Simulation summary

[r²SCAN] Ba₆PtIn₂ (P2₁/c): density of states at the Fermi energy = 0.57 per eV per atom
[r²SCAN] CoRh₅Ir₄ (P4/mmm): density of states at the Fermi energy = 1.07 per eV per atom
[r²SCAN] Ta3Al (Pm-3n): density of states at the Fermi energy = 1.35 per eV per atom
[r²SCAN] La2Ni4ZnP3 (P-4m2): density of states at the Fermi energy = 0.56 per eV per atom